DFT results

cubic BAs (space group F-43m), O on As's site, charge +1, O relaxed off the site by GGA-PBEsol (remark: from a small supercell, whose images affect the defect strongly) → oxygen–boron separation (2 closest B atoms neighbouring O or its initial position) 1.48 Å, O–B bond-stretching force constant k (2 closest B among the neighbours of O and of its original site) 11.2 eV/Å², O–B distance for the 3rd nearest B atom among the neighbors of O and of its initial site 2.73 Å, longitudinal spring constant between oxygen and its 3rd nearest boron atom among the neighbors of its relaxed and initial positions -1.4 eV/Å², distance r(O–B) to the 4th nearest B (counting atoms neighbouring O or its site before relaxation) 2.76 Å, O–B stretching force constant for the 4th nearest B among the neighbors of O and of its initial site -1.4 eV/Å²